Simulation summary

HSE06+SOC run on interface of GaAsP (P content 87.5%) with Al₀.₁₂₅Ga₀.₈₇₅As₀.₆₂₅P₀.₃₇₅ (substrate: GaAs₀.₁₂₅P₀.₈₇₅(001)) finished: conduction band discontinuity ΔE_c (positive if higher in Al₀.₁₂₅Ga₀.₈₇₅As₀.₆₂₅P₀.₃₇₅) = -0.063 eV, valence band discontinuity ΔE_v (positive if higher in GaAs₀.₁₂₅P₀.₈₇₅) = -0.295 eV, calculated band gap of GaAs₀.₁₂₅P₀.₈₇₅ = 2.149 eV, calculated band gap of Al₀.₁₂₅Ga₀.₈₇₅As₀.₆₂₅P₀.₃₇₅ = 1.791 eV